Simulation summary

r²SCAN shifted to the HSE06 gap predicts that Li2GeF6 (lithium hexafluorogermanate) in No. 136 has a long-wavelength refractive index of 1.42, an ε_inf of 2.01, a n(589 nm) of 1.42, a long-wavelength birefringence of 0.015, a Δn(589 nm) of 0.016 and an Abbe no. of 120.